DFT results

HSE06 ΔSCF on r²SCAN+rVV10 geometries run on bare monoclinic ZrO2(-111), surface Zr atom (bonded to 6 O, and to Cl of the adsorbate; 1.4 Å below the adsorbate-free surface's top heavy atom) beside intact adsorbed SiH2Cl2, coverage 0.75 per nm² (remark: its lab check passed, but had no case like this; at best metastable, as a reacted form is lower; less sure for a transition metal in a compound) finished: EB(Zr 3d5/2) − EB(substrate Zr 3d5/2) = 0.12 eV